Computed values

HSEsol gives a complex of a magnesium-for-gallium substitution and a silicon-for-gallium substitution (Mg_Ga–Si_Ga) in monoclinic Ga2O3 (in its lowest form at each charge) (remark: the supercell may bias an open shell's anisotropy; not checked against measurements) a slope of the formation energy with tensile biaxial strain in the (001) plane (charge +1, Fermi level at the valence band top) of 0 meV/% and a slope of the formation energy with tensile strain under uniaxial stress along [100] (charge +1, Fermi level at the valence band top) of -7 meV/%.